Computed values

r²SCAN predicts that Mg2ZnMoO6 in R3 has a stiffness coefficient c11 of 239 GPa, a stiffness coefficient c12 of 88.6 GPa, a stiffness coefficient c13 of 18.5 GPa, a stiffness coefficient c33 of 122 GPa, a stiffness coefficient c44 of 40.0 GPa and a stiffness coefficient c14 of 16.4 GPa.
r²SCAN predicts that Hf3NiAl3Ge2 in P-62m has a stiffness coefficient c11 of 209 GPa, a stiffness coefficient c12 of 114 GPa, a stiffness coefficient c13 of 89.5 GPa, a stiffness coefficient c33 of 241 GPa and a stiffness coefficient c44 of 103 GPa.
r²SCAN predicts that K2CdCr2O8·2H2O in P-1 has a stiffness coefficient c45 of 2.0 GPa, a stiffness coefficient c46 of 0.9 GPa and a stiffness coefficient c56 of 3.3 GPa.
r²SCAN predicts that AgCuS4 in P2/c has a stiffness coefficient c44 of 16.0 GPa, a stiffness coefficient c55 of 33.3 GPa, a stiffness coefficient c66 of 17.6 GPa, a stiffness coefficient c15 of -0.3 GPa, a stiffness coefficient c25 of -4.0 GPa and a stiffness coefficient c35 of -2.4 GPa.
r²SCAN predicts that CaMgS2 in Cmcm (remark: elastically unstable) has a stiffness coefficient c11 of 91.4 GPa, a stiffness coefficient c12 of 43.6 GPa, a stiffness coefficient c13 of 24.2 GPa, a stiffness coefficient c22 of 120 GPa, a stiffness coefficient c23 of 31.3 GPa and a stiffness coefficient c33 of 123 GPa.
r²SCAN predicts that La6RuRh2Pd in R3 has a stiffness coefficient c15 of 2.4 GPa.
r²SCAN gives antiperovskite Cr3AsN a stiffness coefficient c11 of 331 GPa, a stiffness coefficient c12 of 78.7 GPa, a stiffness coefficient c13 of 61.6 GPa, a stiffness coefficient c33 of 315 GPa, a stiffness coefficient c44 of 75.1 GPa and a stiffness coefficient c66 of 91.0 GPa.
r²SCAN predicts that Ni (nickel) in I4/mmm (remark: elastically unstable) has a stiffness coefficient c11 of 185 GPa, a stiffness coefficient c12 of 274 GPa, a stiffness coefficient c13 of 163 GPa, a stiffness coefficient c33 of 369 GPa, a stiffness coefficient c44 of 149 GPa and a stiffness coefficient c66 of 192 GPa.
r²SCAN gives Sc2Pt2Ga in Immm a stiffness coefficient c44 of 17.8 GPa, a stiffness coefficient c55 of 33.7 GPa and a stiffness coefficient c66 of 53.8 GPa.
r2SCAN+rVV10 predicts that AgHgSI in Pmma has a stiffness coefficient c44 of 2.4 GPa, a stiffness coefficient c55 of 11.9 GPa and a stiffness coefficient c66 of 12.2 GPa.
r2SCAN+rVV10 predicts that C2H6CdCl2N10 in P21/c has a stiffness coefficient c11 of 28.7 GPa, a stiffness coefficient c12 of 12.6 GPa, a stiffness coefficient c13 of 16.6 GPa, a stiffness coefficient c22 of 50.1 GPa, a stiffness coefficient c23 of 23.5 GPa and a stiffness coefficient c33 of 38.3 GPa.
r²SCAN gives Cs2ZnH4 in Pnma a stiffness coefficient c44 of 10.2 GPa, a stiffness coefficient c55 of 10.2 GPa and a stiffness coefficient c66 of 9.6 GPa.
r²SCAN predicts that Sr4Ir2Zn3 in C2/m has a stiffness coefficient c44 of 14.5 GPa, a stiffness coefficient c55 of 21.8 GPa, a stiffness coefficient c66 of 25.0 GPa, a stiffness coefficient c15 of -3.3 GPa, a stiffness coefficient c25 of -4.4 GPa and a stiffness coefficient c35 of 7.6 GPa.
r²SCAN predicts that Mg5In4Bi in P4/mmm (remark: elastically unstable) has a stiffness coefficient c11 of 28.9 GPa, a stiffness coefficient c12 of 60.3 GPa, a stiffness coefficient c13 of 42.6 GPa, a stiffness coefficient c33 of 60.1 GPa, a stiffness coefficient c44 of 10.1 GPa and a stiffness coefficient c66 of 16.1 GPa.
r²SCAN gives CaPdBi in Pnma a stiffness coefficient c11 of 84.3 GPa, a stiffness coefficient c12 of 35.6 GPa, a stiffness coefficient c13 of 42.0 GPa, a stiffness coefficient c22 of 119 GPa, a stiffness coefficient c23 of 69.1 GPa and a stiffness coefficient c33 of 115 GPa.
r²SCAN predicts that ScTi4Pt5 in P4/mmm has a stiffness coefficient c11 of 348 GPa, a stiffness coefficient c12 of 76.1 GPa, a stiffness coefficient c13 of 147 GPa, a stiffness coefficient c33 of 338 GPa, a stiffness coefficient c44 of 101 GPa and a stiffness coefficient c66 of 49.4 GPa.